Calculated properties

Calculations on a (1 1 0)-oriented surface of LaCo2B2C (I4/mmm, No. 139) with r2SCAN+rVV10 yield a workfunction of 3.23 eV.
Calculations on a (0 0 1)-oriented surface of CrFe3As4 (P-42m, No. 111) with DFT-r2SCAN yield a workfunction of 5.19 eV.
With DFT-r2SCAN, we obtain for a (0 1 2)-oriented surface of ordered TiGe0.5Si1.5 (Pmmn, No. 59) a workfunction of 4.86 eV.
Calculations on the (110) surface of Na2Sr5Ca4Sn3O4 (Cmmm) with r2SCAN+rVV10 yield a workfunction of 2.33 eV.